compound, symmetry, functional, "electrons per atom (filled shells, La 5d)", "band centre from the Fermi level (filled shells, La 5d) [eV]", "electrons per atom (filled shells, La 4f)", "band centre from the Fermi level (filled shells, La 4f) [eV]", "electrons per atom (filled shells, Pd 4d)", "band centre from the Fermi level (filled shells, Pd 4d) [eV]"
LaPdAl₅, P4/mmm, r2SCAN, 3.0, -2.65, 0.2, -1.53, 9.3, -4.69